Vanadium on a lattice site in diamond-cubic germanium was studied in DD-RSH-CAM, where its distance from the V atom to its nearest neighbour, Ge (charge 0) equals 2.51 Å, its displacement of the V atom from the lattice site (charge 0) equals 0.33 Å, its distance from the V atom to its nearest neighbour, Ge (charge -1) equals 2.46 Å and its displacement of the V atom from the lattice site (charge -1) equals 0.15 Å.